Formula & Symmetry & Case & Theory & Result & experiment \\
\hline
monoclinic ordered Mg$_{0.8}$Zn$_{0.2}$S & C2/m & - & PBE & softest optical mode frequency at q = 0 (negative if unstable) 78.75 cm⁻¹ & - \\
Al4P2AsSb & Pmm2 & -1% biaxial strain in the (010) plane & PET-OMat-S (machine-learned potential) & softest optical mode frequency at q = 0 (negative if unstable) 69.55 cm⁻¹ & - \\
monoclinic KFeSe$_{2}$ & C2/c & -1.5% biaxial strain in the (001) plane & PBEsol & largest local spin magnetic moment μ$_{spin}$ 2.675 μ_B; strain energy 1.681 meV atom⁻¹; mean in-plane stress σ$_{∥}$ (positive = tensile) -0.647 GPa & unstrained KFeSe2 (C2/c): ordered moment 3 μB (for Fe, moment perpendicular to chain) \\
rhombohedral lithium hexafluoroarsenate & R$\bar{3}$ & - & MACE-MPA-0 (machine-learned potential) & volume 13 Å³/atom & - \\
tetragonal Fe$_{2}$Co$_{3}$Ni$_{3}$ & P$\bar{4}$m2 & +1.5% biaxial strain in the (001) plane & PBEsol & net spin moment 1.5 Bohr magnetons per atom & - \\
tetragonal TiVNbCo$_{9}$ & P4mm & - & PBE & volume 11 Å³/atom & - \\
cubic Pb$_{2}$HfTiO$_{6}$ & Fm$\bar{3}$m & - & r2SCAN & unit cell dimension a 8.052 Å; calculated density 9.373 g/cm^3; mean NN distance 2.150 Å; min. Ti–1NN distance 1.964 Å; maximum first-shell bond length around titanium 1.964 Å & - \\
Ta2WCN2 & Pm & -2.4% biaxial strain in the (010) plane & PBE & unit cell dimension a 5.062 Å; length of lattice vector b 2.933 Å; unit cell dimension c 5.126 Å; calculated density 14.69 g/cm^3; mean NN distance 2.059 Å; min. N–1NN distance 2.011 Å & - \\
monoclinic ordered Hf$_{0.25}$Ti$_{0.75}$O$_{2}$ & C2/m & +3% biaxial strain in the (100) plane & MACE-MPA-0+D3(BJ) (machine-learned potential) & strain energy 18.48 meV atom⁻¹; mean in-plane stress σ$_{∥}$ (positive = tensile) 9.075 GPa & - \\
MgCuCl$_{4}$ & - & two-dimensional structure & PBEsol & density of states within about 0.2 eV of the Fermi energy 0.625 states/eV per atom; spin polarisation near the Fermi level -96.96 %; largest local spin magnetic moment μ$_{spin}$ 0.510 μ_B & - \\
orthorhombic SrZn$_{2}$ & Imma & on the lattice of LaZn2 & PBEsol & density of states within about 0.4 eV of the Fermi energy 0.580 states/eV per atom & - \\
Li3SbS4 & I-43m & - & LAK & harmonic average of the effective mass of holes over crystal directions 0.850 m₀ & - \\